Computed values

| Crystal | Symmetry | System | Theory | Remark | Result |
|---|---|---|---|---|---|
| amorphous 1:3:6 indium-gallium-zinc oxide | - | O atom (bonded to 3 Ga at 1.88 to 1.92 Å), pristine, quenched model 8 | LAK on r2SCAN geometries | such values missed their lab check; a learned potential made the glass | ¹⁷O quadrupolar coupling constant C_Q 4.24 MHz |
| α-cristobalite SiO$_{2}$(101) with 4.9 Q³ silanols/nm² | - | C atom (in C4H11N2Sb; bonded to 3 H and N; C-N 1.45 Å) of the adsorbed product of the step O-Sb(NMe2)2* + H → O-Sb(NMe2)(NMeCH2)* + H2 (earlier: Sb(NMe2)3 binds at O-H and loses NMe2 as HNMe2), θ = 0.61 nm⁻² | r2SCAN+rVV10 | the product may have lower forms | d(C–H) 1.09 Å; z coordinate relative to the highest non-hydrogen atom of the slab without adsorbate 3.0 Å |
| amorphous 4:1:1 indium-gallium-zinc oxide | - | O atom (of a hydroxyl; neighbours In at 2.14 Å (which has 5 O), Zn at 2.21 Å (4 O), In at 2.27 Å (6 O); H at 0.984 Å; 0.98 Å from the defect) at interstitial H (charge -1; as a hydroxyl; nearest metals In at 2.4 Å, Ga at 2.5 Å, In at 2.5 Å, In at 2.6 Å and Zn at 2.7 Å) | r2SCAN ΔSCF | a learned potential made the glass; it may ionize in a larger cell; metals trap two of the electrons, and in HSE06 such forms are almost never as stable as charge +1; includes a lasting rearrangement of the glass; without the cell's charged background, about 0.2 eV higher per unit of positive charge | O 1s chemical shift in binding energy, referenced to the average of all O sites in the defect-free film 1.92 eV |
| polar orthorhombic (Pca21) HfO2 with Al on 6.25% of the cation sites and Mo on 3.12% of the cation sites | - | stress-free, one quasi-random Hf29Al2MoO64 cell, lowest unconstrained path found for polarization reversal in 32 formula units | HSE06 on r2SCAN+rVV10 geometries | the saddle is unconfirmed | computed energy band gap (at the transition state) 3.54 eV |
| monoclinic ZrO$_{2}$ | P2$_{1}$/c | Y$_{Zr}$–Si$_{Zr}$ complex, charge -1, C1 symmetry, local vibrational mode: the 3rd highest of 3, mainly a stretch of O-Si | r²SCAN | its lab check passed, but had no case like this; may lie within the host's longitudinal optical band | harmonic wavenumber ν̃ 853 cm^-1; harmonic frequency with the defect's ²⁸Si replaced by ³⁰Si 847 cm^-1; harmonic vibrational frequency with ¹⁸O substituted for ¹⁶O at an O site 1.66 Å from the defect Si atom 824 cm^-1 |
| am-Ga$_{2}$O$_{3}$ | - | 72 Ga atoms, pristine, quenched model 5 | r2SCAN with semicore states | such values missed their lab check; a learned potential made the glass | ⁷¹Ga C_Q magnitude averaged over all sites 18.3 MHz; mean absolute ⁷¹Ga quadrupolar coupling constant C_Q over the 39 sites coordinated by 4 O atoms 20.1 MHz; mean absolute ⁷¹Ga quadrupolar coupling constant C_Q over the 28 sites coordinated by 5 O atoms 16.7 MHz; mean absolute ⁷¹Ga quadrupolar coupling constant C_Q over the 5 sites coordinated by 6 O atoms 13.1 MHz |
| surface reaction Al(CH$_{3}$)$_{2}$Cl(a) → Al(CH$_{3}$)Cl(a) + CH$_{3}$(a) on Al-terminated Al$_{3}$Ta(110) with F preadsorbed at 15.1 atoms nm⁻² | - | cell cross-section 1.4 nm^2 | optB88-vdW//rev-vdW-DF2 | the same calculation in rev-vdW-DF2 missed its lab check on clean surfaces' barriers; the layer has a lower arrangement that the search missed; the saddle has no imaginary mode on a rigid slab; the surface itself rearranges; counts from the reactant's rearranged layer; the search may have missed a lower arrangement of the layer; may include a further rebuilding of the surface; it binds differently on the clean surface; the clean surface's value is doubtful | transition-state destabilisation relative to the clean surface, both energies referenced to the gas (positive = less stable) 1.02 eV |
| α-Al$_{2}$O$_{3}$ | R-3c | point defect Ni$_{i}$, charge -1, spin 1/2, about C1 symmetry, nucleus: O with 3 Al at 1.81 to 1.94 Å and 1 Ni at 1.98 Å, 1.98 Å from the atom with the most spin | PBEsol on HSE06 geometries | this charge is never the stable one | isotropic hyperfine parameter a for ¹⁷O -105 MHz; anisotropic part b of the ¹⁷O hyperfine interaction (A∥ = a$_{iso}$ + 2b) -9.20 MHz; e²qQ/h for ¹⁷O 2.12 MHz; net unpaired spin inside the atomic Voronoi polyhedron 0.063 electrons |
| 2H-MoSe$_{2}$ | - | point defect Mn$_{i}$, Δμ$_{i}$ = 0 for all elements, relative to the elemental phases | r2SCAN+rVV10 with HSE06 band edges | a lower state may be missing; not checked against measurements | formation energy with the Fermi level at midgap 1.13 eV; most stable charge state with the Fermi level at midgap 2 e |
| amorphous 10:1:1 indium-gallium-zinc oxide | - | In atom (bonded to 5 O; to 6 O without the defect; 3.21 Å from the defect) at interstitial H (charge -1; as H on metal; nearest metals In at 1.8 Å, In at 2.8 Å, Zn at 2.9 Å, Ga at 3.2 Å and In at 3.2 Å) | r²SCAN | such values missed their lab check, which had only other elements; a learned potential made the glass; usually not the lowest form at this charge; includes a lasting rearrangement of the glass | ¹¹⁵In NMR quadrupolar coupling parameter C_Q 229 MHz; EFG asymmetry parameter η 0.77 |
| substitutional zinc (Zn_Si) near the interface in an amorphous SiO$_{2}$-on-InGaZnO$_{4}$ stack, both layers amorphous | - | within a-SiO$_{2}$, 2.3 Å beyond interface 1, first shell of 4 O | HSE06 | one site in one model | total spin magnetic moment (q = -2) 0.00 μB; minimum bond length at the Zn atom (Zn–O bond), charge state -2 1.819 Å; net atomic charge on the Zn atom from IAO population analysis, charge state -2 1.51 e |
| wurtzite AlN | P6$_{3}$mc | Sc$_{Al}$–S$_{N}$ complex, charge 0, spin 1/2, about Cs symmetry, nucleus: N with 4 Al at 1.87 to 1.91 Å, 5.34 Å from the atom with the most spin | PBEsol on HSE06 geometries | rough, as it's sensitive to the k-mesh | ¹⁴N Fermi contact hyperfine constant 8.44 MHz; ¹⁴N anisotropic hyperfine constant b (A∥ = a + 2b) 0.14 MHz |
| a-InZnO (In:Zn = 2:1) | - | O atom (of a hydroxyl; neighbours In at 2.19 Å (which has 6 O), In at 2.23 Å (5 O), In at 2.23 Å (5 O); H at 0.986 Å; 0.99 Å from the defect) at interstitial H (charge +1; as a hydroxyl; nearest metals Zn at 2.3 Å, In at 2.6 Å, In at 2.7 Å, In at 2.7 Å and In at 2.8 Å), 1 eV broadening applied, energy calibrant: measured ZnO peak | r2SCAN with a full core hole | such values missed their lab check; a learned potential made the glass; the structure isn't a minimum in HSE06 | photon energy at which the O K-edge absorption cross section first reaches 0.25 Mb 533.43 eV; centroid energy of the O K-edge absorption spectrum between 528 and 548 eV 539.64 eV; location of the 1st of 4 maxima in the O K-edge absorption cross-section 535.0 eV; photon energy of O K-edge absorption peak 2 of 4 537.1 eV; hν at O K-edge XAS peak 3 of 4 539.4 eV; position of the 4th of 4 absorption peaks at the O K edge 547.1 eV |
| MgO | Fm-3m | point defect C$_{O}$, net spin moment: 2 μB for charge +2, 3 μB for charge +1 | DD-r2SCAN | one charge is never the lowest (negative U) | mass-weighted atomic displacement between the relaxed +2 and +1 charge states 5.46 amu^½ Å; largest atomic displacement between the +2 and +1 charge states 0.98 Å |
| a single Ti adatom on Ag(111) under 1.5% of biaxial compression | - | - | r2SCAN+rVV10 | - | nearest-neighbour distance to Ag at the saddle point for the most facile hop 2.67 Å; h$_{TS}$ of the easiest hop (zero at the clean surface's outermost atom) 2.09 Å; q$_{Bader}$ at the saddle point of the easiest hop 0.83 e; absolute Hirshfeld spin moment of the adatom at the saddle point of the easiest hop 2.43 μB |
| WO$_{3}$ in non-crystalline form | - | reaction W-O + H2O → W-OH + H-O of one molecule with one W-O bond, attack at the W of one WO6 unit, 1.83 Å bond taken as typical, leaving O shared by 2 W with a bridging angle of 112° | transition-state theory on r2SCAN+rVV10 | not checked against measurements; a learned potential made the glass; other bonds change too; its cells are open ones, with large voids; may be several orders of magnitude too high; the search is unsure in glasses with a metal; includes the molecule's move from another atom, where it may react more easily; the attacked bond doesn't fully break; no tunnelling or back reaction | log₁₀ k (k in s⁻¹, from the reactant complex, 25 °C) -13.8 |
| excess sulfur atom in a-Ti$_{35}$Al$_{15}$N$_{50}$ | - | cell-averaged, most favourable site 50 % filled, coexisting with ideal triplet S$_{2}$ gas | PBEsol on rescaled r2SCAN geometries | not checked against measurements; a site's energy may be too low, if the glass itself settled; a most stable site has a host atom moved to another place, and a lower one may have been missed; the glass itself settled at a site, which makes this unsure; a learned potential made the glass | log₁₀(P$_{gas}$/1 bar) at T = 25 °C -87.6; log₁₀(P$_{gas}$/1 bar) at T = 100 °C -68.0; log₁₀(P$_{gas}$/1 bar) at T = 400 °C -33.4 |
| amorphous 2:2:1 indium-gallium-zinc oxide | - | O atom (neighbours Zn at 2.05 Å (which has 4 O), In at 2.14 Å (6 O), In at 2.15 Å (5 O), In at 2.18 Å (6 O)), pristine, quenched model 8, 1 eV broadening, energies calibrated against the measured ZnO peak | LAK with a full core hole on r2SCAN geometries | such values missed their lab check; a learned potential made the glass | photon energy at which the O K-edge absorption cross section first reaches 0.25 Mb 531.72 eV; centroid energy of the O K-edge absorption spectrum between 528 and 548 eV 538.34 eV; location of the 1st of 2 maxima in the O K-edge absorption cross-section 534.0 eV; photon energy of O K-edge absorption peak 2 of 2 539.1 eV |
| InAl3P4 | P-43m | Gd on Al's site, an ordered alloy, with the pure elements as reservoirs | rev-vdW-DF2 with HSE06 band edges | not converged with the cell's size; the guest's 4f shell is frozen; not checked against measurements | formation energy with the Fermi level at midgap 0.18 eV; most stable charge state with the Fermi level at midgap 0.00 e |
| CdTe | F-43m | uniaxial strain ⊥ (100), zero transverse strain | r²SCAN | on a k-mesh that may miss the band edges | computed bandgap under a tensile strain of 15% 0.47 eV; computed bandgap under a tensile strain of 18% 0.32 eV; computed bandgap under a tensile strain of 21% 0.18 eV; computed bandgap under a tensile strain of 24% 0.00 eV |
| a single V adatom on Ru(10-10) | - | - | PBEsol | the same calculation in r2SCAN+rVV10 missed its lab check on metal adatoms | energy of adsorption from the free atom (negative for stable adsorption) -6.084 eV |
| polar Pca2₁ phase of HfO$_{2}$ with 3.12 cat.% Sr and compensating vacancies on 1.56% of O sites | - | biaxially strained (+2%) (001) film, single Hf$_{31}$SrO$_{63}$ SQS, coherent polarization reversal, O-crossing path through Pbcm (cation planes traversed) | LDA | not checked against measurements | energy barrier to polarisation reversal, ΔE$_{b}$ 155.0 meV per formula unit; ΔE between final and initial polarization states, E$_{final}$ − E$_{initial}$, with dopants kept on their original sites -0.1 meV per formula unit; half the switched polarization along c 66.8 μC cm⁻² |
| a-GaZnO (Ga:Zn = 1:2) | - | Ga atom (bonded to 4 O; 2.53 Å from the defect) at interstitial H (charge -1; as a hydroxyl; nearest metals Ga at 2.4 Å, Ga at 2.5 Å, Zn at 2.8 Å, Ga at 2.8 Å and Zn at 3.3 Å) | r²SCAN | such values missed their lab check; a learned potential made the glass; it may ionize in a larger cell; metals trap two of the electrons, and in HSE06 such forms are almost never as stable as charge +1; includes a lasting rearrangement of the glass | ⁷¹Ga C_Q -19.0 MHz; EFG asymmetry parameter η 0.45 |
| a-InGaO (In:Ga = 1:5) | - | O atom (bonded to 2 In and 1 Ga; to 1 In and 2 Ga without the defect; 3.84 Å from the defect) at interstitial H (charge -1; as H on metal; nearest metals In at 1.7 Å, Ga at 2.3 Å, Ga at 2.7 Å, Ga at 2.9 Å and Ga at 3.0 Å) | HSE06 on r2SCAN geometries | such values missed their lab check; a learned potential made the glass; usually not the lowest form at this charge; includes a lasting rearrangement of the glass | ¹⁷O quadrupolar coupling constant C_Q 4.26 MHz |